Computed values

- Cu₃GeO₁₀P₂ (space group P2₁/m): DFT (r2SCAN) compression modulus 96 GPa
- H-type La2Si2O7 (space group P-1): DFT (r2SCAN) compression modulus 124 GPa
- Sm2OSeF2 (space group P63/m): DFT (r2SCAN) compression modulus 94 GPa
- AgNi₃Zr₈ (space group P4/mmm): DFT (r2SCAN) compression modulus 119 GPa
- C₅H₃N₂S₂ (space group P2₁): r²SCAN+rVV10 compression modulus 15 GPa
- SnAlPd₄Mn₂ (space group R3̄m): DFT (r2SCAN) compression modulus 145 GPa
- Zn₂PdSr₂ (space group C2/m): DFT (r2SCAN) compression modulus 37 GPa
- LaSc2 (space group R-3m): DFT (r2SCAN) compression modulus 40 GPa